Computed values

Formula  Symmetry  System  Functional  Result
orthorhombic V2Nb4Si5  Ibam  -  r²SCAN  work of adhesion to Cu(001) by r2SCAN 3.02 J/m²; wetting ratio with Cu(001) by r2SCAN 0.865
B2 TcTi  -  -  r²SCAN  work of adhesion to Cu(001) by r2SCAN 3.59 J/m²
trigonal ZrY2N3  P-3m1  partner: Cu(001)  r²SCAN  work of adhesion to Cu(001) by r2SCAN 1.63 J/m²
Ti3TaC4  Pm-3m  -  r²SCAN  work of adhesion to Cu(001) by r2SCAN 1.90 J/m²